Simulation summary

Crystal, Space group, Case, Theory, Γ_4ph as a percentage of Γ_total for heat-carrying phonons, Coherences' conductivity κ_C as a percentage of total lattice thermal conductivity
monoclinic H1 O6 Sr1 Te1 V1, P2₁/c, at 300 K, r²SCAN, 7, 25
triclinic Al2 As2 Cs2 O9, P1̄, at 300 K, r²SCAN, 11, 17
cubic Cu7 O12 Y1, Im3̄, at 300 K, r²SCAN, 7, 4
monoclinic H1 O5 S1 Tm1, P2₁/c, at 600 K, r²SCAN, 13, 40
Sn(NH2)2F2, C2/m, at 300 K, r2SCAN+rVV10, 12, 2
monoclinic Er1 K1 O8 S2, P2₁/c, at 300 K, r²SCAN, 11, 36
Na3B3O5(OH)2, Pnma, at 300 K, r²SCAN, 10, 21
orthorhombic N6 Sr1, Fddd, at 300 K, r²SCAN, 9, 12